formula & method & remark & static relative permittivity \\
\hline
amorphous Sb25Se44S31 & DFT (r2SCAN) & - & 14.388 \\
Ta$_2$O$_5$–Bi$_2$O$_3$–Al$_2$O$_3$–WO$_3$ glass (63.2 mol% Ta$_2$O$_5$, 19.8 mol% Bi$_2$O$_3$, 5.7 mol% Al$_2$O$_3$, 11.3 mol% WO$_3$) & DFT (r2SCAN) & a learned potential made the glass & 20.383 \\
Bi$_2$O$_3$–SiO$_2$ glass (33.3 mol% Bi$_2$O$_3$, 66.7 mol% SiO$_2$) & DFT (r2SCAN) & a learned potential made the glass & 13.961 \\
Sb$_5$Te$_{23}$Se$_{72}$ glass (at.%) & DFT (r2SCAN) & - & 12.543 \\
In$_5$Ge$_8$Te$_{69}$Se$_{18}$ glass (at.%) & DFT (r2SCAN) & - & 25.957 \\
amorphous Sb12In9Ge8Se71 & DFT (r2SCAN) & - & 14.922 \\
Sb$_{12}$Te$_{78}$S$_{10}$ glass (at.%) & DFT (r2SCAN) & - & 29.059 \\
In$_8$As$_{16}$Te$_{76}$ glass (at.%) & DFT (r2SCAN) & - & 30.675 \\
amorphous Ti63Bi15Si13Nb9 oxide & DFT (r2SCAN) & a learned potential made the glass & 26.709 \\
Ge$_{14}$Sb$_{30}$Te$_{16}$Se$_{40}$ glass (at.%) & DFT (r2SCAN) & a learned potential made the glass & 23.372 \\
Ge$_8$Te$_{27}$Se$_{65}$ glass (at.%) & DFT (r2SCAN) & - & 12.365 \\
TiO$_2$–Bi$_2$O$_3$–Ga$_2$O$_3$ glass (70.1 mol% TiO$_2$, 19.5 mol% Bi$_2$O$_3$, 10.4 mol% Ga$_2$O$_3$) & DFT (r2SCAN) & a learned potential made the glass & 29.664 \\
amorphous Ge47Sb17Se21Te15 & DFT (r2SCAN) & a learned potential made the glass & 23.314 \\
amorphous Sb12Se88 & DFT (r2SCAN) & - & 10.037 \\
Bi$_2$O$_3$–HfO$_2$–Nb$_2$O$_5$ glass (48.4 mol% Bi$_2$O$_3$, 36.1 mol% HfO$_2$, 15.6 mol% Nb$_2$O$_5$) & DFT (r2SCAN) & a learned potential made the glass & 30.461 \\
Ga$_{17}$In$_6$Te$_{77}$ glass (at.%) & DFT (r2SCAN) & - & 28.923 \\
Bi$_2$O$_3$–Al$_2$O$_3$–TeO$_2$ glass (24 mol% Bi$_2$O$_3$, 13 mol% Al$_2$O$_3$, 63 mol% TeO$_2$) & DFT (r2SCAN) & a learned potential made the glass & 20.320 \\
Sb$_{30}$Se$_{70}$ glass & DFT (r2SCAN) & - & 18.880 \\
Ge$_{24}$Te$_{44}$Se$_{32}$ glass (at.%) & DFT (r2SCAN) & a learned potential made the glass & 15.540 \\
Sb$_{13}$Te$_{87}$ glass (at.%) & DFT (r2SCAN) & - & 39.142 \\
Ge$_{42}$As$_7$Te$_{29}$Se$_{22}$ glass (at.%) & DFT (r2SCAN) & a learned potential made the glass & 19.596 \\
Sb$_{27}$S$_{73}$ glass (at.%) & DFT (r2SCAN) & - & 12.599 \\
As$_8$Te$_{36}$Se$_{56}$ glass (at.%) & DFT (r2SCAN) & - & 15.807 \\
Sb$_{10}$Se$_{90}$ glass & DFT (r2SCAN) & - & 9.746 \\